{"compound": "ScHfCo2", "space_group": "P4/mmm", "system": "(110) surface plane, slab thickness = 4.4 Å", "method": "PBEsol+SOC", "E_vac − E_F [eV]": 3.68}
{"compound": "KFeFCl2", "space_group": "P4/mmm", "system": "Cs_K, 1/6 substitution", "method": "r²SCAN", "lattice parameter a [Å]": 5.084, "c lattice constant [Å]": 3.951, "⟨d⟩ from the doped site to its 22 NNs [Å]": 3.717, "change in cell volume per atom [%]": 1.692}
{"compound": "Ba2LaRuO6", "space_group": "P-1", "system": "neutral Va_O (site 3 of 3), relative to the pure elements, supercell of 30 atoms", "method": "r2SCAN+rVV10", "remark": "not the ground state; doubtful: it includes the strain energy of another functional's geometry", "E_f [eV]": 4.61}
{"compound": "chalcopyrite ZnSnAs2", "space_group": "I-42d", "system": "Pt_Zn, 1/8 substitution", "method": "HSE06", "computed HOMO-LUMO gap [eV]": 0.000}
{"compound": "AlBAs2", "space_group": "P-4m2", "system": "(100) surface plane, slab thickness = 5.5 Å", "method": "PBEsol", "E_vac − E_F [eV]": 5.15}
{"compound": "Cs2KMoBrCl5", "space_group": "I4mm", "method": "r²SCAN", "magnetic moment [μ_B/atom]": 0.30}
{"compound": "HfSnSe2Te2", "space_group": "C2/m", "system": "(100) surface plane, slab thickness = 12.5 Å", "method": "LDA", "remark": "doubtful: it includes the strain energy of another functional's geometry", "γ_surf [J m⁻²]": 0.17}
{"compound": "MgF2", "system": "(110) film, about 10 Å thick, with H for the outermost F", "method": "HSE06", "valence band maximum below the vacuum level [eV]": 6.64}